Calculated properties

Calculations on solid Ti(C15H21N3Si)(NMe2)2 (C15H21N3Si has SMILES Cc1c(C)c(C)[c-]([Si](C)(C)[N-]c2ncccn2)c1C) (8 formula units per primitive cell of the P21/c molecular crystal) with rev-vdW-DF2 yield an average Ti–N bond length of 1.968 angstrom, an average Ti–C bond length of 2.410 angstrom, a minimum intermolecular C–H distance of 2.67 angstrom, a minimum intermolecular N–H distance of 2.63 angstrom and a shortest nonbonded H...H distance between molecules of 2.17 angstrom.